{"formula": "amorphous Ga-Zn oxide (Ga:Zn = 5:1)", "case": "Ga atom (bonded to 6 O at 1.89 to 2.19 Å) (the lower in coupling of 2 such), defect-free, quenched sample 6", "xc": "HSE06 on r2SCAN geometries", "remark": "such values missed their lab check; a learned potential made the glass", "quadrupole coupling C_Q of ⁷¹Ga [MHz]": -20.0}